| crystal | system | theory | remark | bond length d(O-Si) [angstrom] | O–C bond length to the adsorbate [angstrom] |
|---|---|---|---|---|---|
| dehydrated amorphous SiO₂ surface exposing strained silicon atoms and bearing 1.4 free OH groups per square nanometer | surface O atom (bonded to Si, and to C of the adsorbate; 0.2 Å below the adsorbate-free surface's top heavy atom) beside reacted butanal (inserted into a surface Si-O bond), surface concentration Γ = 0.69 nm⁻² | r2SCAN+rVV10 | one small patch, and a learned potential made the glass; the surface is metastable, as it has a lower form; other products may be lower | 1.61 | 1.41 |